Within rev-vdW-DF2, Cr_W in free-standing monolayer Janus 2H-WSSe (remark: its spin or shape changed in this method; such values missed their lab check) is found to have a (0/−1) charge transition level above the VBM of 1.75 eV, a (0/−1) charge transition level below the CBM of 0.00 eV and a charge-state transition energy E(0/-1) on the absolute vacuum scale of -3.89 eV.